monoclinic HfO2 (P21/c), N on O's site next to interstitial H, charge +1, spin 1/2, on the O site with 3 Hf at a mean 2.08 Å, about C1 symmetry by HSE (remark: this charge is never the stable one) → net spin on all the H atoms 0.04 electrons, net spin on all the Hf atoms 0.01 electrons, net spin on all the N atoms 0.72 electrons, net spin on all the O atoms 0.24 electrons